First-principles data

1. bare ruthenium(0001), reaction Ru(dmpd)2 → C14H21Ru* + H* (by C-H scission; Ru(dmpd)2 = bis(2,4-dimethylpentadienyl)ruthenium) at a full inhibitor layer of acetylacetone (enol) (bound by Hacac → C5H7O2* + ½ H2; 2.5 per nm²), 1.57 nm² surface unit cell: r2SCAN+rVV10 (remark: an unconfirmed saddle; the inhibitors move aside, over an unknown barrier) net Bader charge of the reacting C atom at the TS -0.16 e, net Bader charge of the reacting H atom at the TS -0.07 e